Computed values

| Compound | Symmetry | Theory | Remark | Heat of formation [eV/atom] |
|---|---|---|---|---|
| Sr2TeBr2 | R-3m | rev-vdW-DF2 | - | -2.14 |
| CuScBrI₃ | P1 | optB88-vdW | doubtful: it includes the strain energy of another functional's geometry | -1.42 |
| Rh₂Al₂Sn | P3̄m1 | PET-OMAD-S (machine-learned potential) | - | -0.67 |
| NaCr₃O₆ | Cc | PBE+U | - | -2.10 |
| HfZrPtTe₆ | P3m1 | DFT-HSE06 | doubtful: it includes the strain energy of another functional's geometry | -0.86 |
| Ca2Ni3As | R-3m | AM05 | doubtful: it includes the strain energy of another functional's geometry | -0.36 |
| Nb₂WVS₈ | Cmmm | DFT-HSE06 | doubtful: it includes the strain energy of another functional's geometry | -0.82 |
| CaHgGe | P6₃/mmc | vdW-DF-C09 | doubtful: it includes the strain energy of another functional's geometry | -0.65 |
| Pd7Sn | Fm-3m | OFR2 | - | -0.26 |
| NaGaW2O8 | P-3m1 | DFT-r2SCAN | - | -2.23 |
| Li₃Cu₃P₂S₈ | P1 | DFT-PBEsol | - | -0.65 |
| Mo2CrMn | Fm-3m | SCAN | - | 0.17 |
| BaSr3Ti4O12 | Amm2 | LAK | doubtful: it includes the strain energy of another functional's geometry | -3.50 |
| Ga3Sn5 | Pmmm | DFT-r2SCAN | - | 0.22 |
| ordered PbS₀.₃₇₅Se₀.₅Te₀.₁₂₅ | P4/mmm | DFT-r2SCAN | - | -0.63 |
| ordered La₃InSn₀.₅Ge₀.₅ | F222 | r2SCAN+SOC | - | -0.67 |
| Zn₃Pb₅S₈ | Pm | DFT-HSE06 | - | -0.57 |
| Ti₄MoGeSi₂ | Cmmm | DFT-PBEsol | - | -0.56 |
| ordered In₁.₅Al₀.₅NAs | Pmm2 | DFT-PBEsol | - | -0.07 |
| La₂Pd₄GeSb₃ | P4̄m2 | DFT-HSE06 | doubtful: it includes the strain energy of another functional's geometry | -1.08 |
| Y₄BiSb₃ | Cmmm | DFT-HSE06 | doubtful: it includes the strain energy of another functional's geometry | -1.33 |
| HfZr2S6 | P-3m1 | LAK | doubtful: it includes the strain energy of another functional's geometry | -1.47 |
| C₁₀H₄Bi₂S₂ | P2₁/c | rVV10 | - | 0.32 |
| Pb₃S₂Te | Immm | PET-OMAD-S (machine-learned potential) | - | -0.45 |